Calculated properties

r2SCAN on r2SCAN+rVV10 geometries run on α-cristobalite SiO2(101) with 4.9 single silanols per nm², intact adsorbed AlMe, coverage 0.61 per nm² finished: vacuum level (VL) shift due to the adsorbate, referenced to the adsorbate-free surface = 0.17 eV
r2SCAN on r2SCAN+rVV10 geometries run on Si(100)-(2×1) with one OH and one H coadsorbed on each dimer in a non-alternating arrangement along the row, intact adsorbed AlMe2Cl, adsorbate coverage of 0.85 per nm² finished: vacuum level (VL) shift due to the adsorbate, referenced to the adsorbate-free surface = 0.60 eV
r2SCAN on r2SCAN+rVV10 geometries run on hydroxylated α-Al2O3(0001) slab carrying 15.3 bridging OH groups per square nanometer of surface, adsorbed product of the step O-H* + HfCl4 → O-HfCl3* + HCl, adsorbate coverage of 0.73 per nm² (remark: the product may have lower forms) finished: vacuum level (VL) shift due to the adsorbate, referenced to the adsorbate-free surface = 1.55 eV
r2SCAN on r2SCAN+rVV10 geometries run on fluorinated MgO(111), with 13.1 bridging F per nm², adsorbed atomic O, coverage 1.09 per nm² (remark: a bond of the surface opens) finished: vacuum level (VL) shift due to the adsorbate, referenced to the adsorbate-free surface = 0.00 eV
r2SCAN on r2SCAN+rVV10 geometries run on hydroxylated monoclinic HfO2(-111), with 2.3 terminal OH and 2.3 bridging OH per nm², intact adsorbed SiH4, coverage 0.76 per nm² finished: vacuum level (VL) shift due to the adsorbate, referenced to the adsorbate-free surface = 0.12 eV
r2SCAN on r2SCAN+rVV10 geometries run on bare amorphous InGaZnO4, intact adsorbed dicobalt hexacarbonyl tert-butylacetylene, coverage 0.86 per nm² (remark: one small patch, and a learned potential made the glass) finished: vacuum level (VL) shift due to the adsorbate, referenced to the adsorbate-free surface = -0.52 eV
r2SCAN on r2SCAN+rVV10 geometries run on surface-hydroxylated anatase TiO2(001) (4.7 OH_t/nm²), adsorbed product of the step OH* + aniline → NHPh* + H2O, adsorbate coverage of 0.78 per nm² (remark: the real surface's full reconstruction is left out; the product may have lower forms) finished: vacuum level (VL) shift due to the adsorbate, referenced to the adsorbate-free surface = -0.32 eV
r2SCAN on r2SCAN+rVV10 geometries run on OH-terminated m-ZrO2(-111) (4.5 bridging OH nm⁻²), adsorbed product of the step O-Zr(NMe2)3* + O3 → O-Zr(NMe2)2(NMeCH2-OOOH)* (earlier: Zr(NMe2)4 binds at O-H and loses NMe2 as HNMe2), adsorbate coverage of 0.75 per nm² (remark: the product may have lower forms) finished: vacuum level (VL) shift due to the adsorbate, referenced to the adsorbate-free surface = -0.28 eV
r2SCAN on r2SCAN+rVV10 geometries run on β-Si3N4(0001) termination carrying 6.0 NH2 + 6.0 NH per nm², intact adsorbed HCOOH, adsorbate coverage of 0.67 per nm² finished: vacuum level (VL) shift due to the adsorbate, referenced to the adsorbate-free surface = 0.44 eV
r2SCAN on r2SCAN+rVV10 geometries run on Si0.5Ge0.5(100)-(2×1) with the dangling bond of every dimer atom saturated by one H, reacted (benzene)(1,3-cyclohexadiene)ruthenium (turned into C12H15Ru (with H from the slab, on Si)), adsorbate coverage of 0.82 per nm² (remark: one random arrangement of the alloy; other products may be lower) finished: vacuum level (VL) shift due to the adsorbate, referenced to the adsorbate-free surface = -0.92 eV